Within DFT-HSE06, a nearest-neighbor Mg_{Al}–Y_{Al} pair in wurtzite AlN (P6_3mc) (charge +1, spin 1, about C1 symmetry, nucleus: Al with 4 N at 1.86 to 1.90 Å, 3.66 Å from the atom with the most spin) (remark: the isotropic part lacks core polarization) is found to have an isotropic hyperfine parameter a for ²⁷Al of -13.5 MHz and a ²⁷Al anisotropic hyperfine constant b (A∥ = a + 2b) of 0.42 MHz.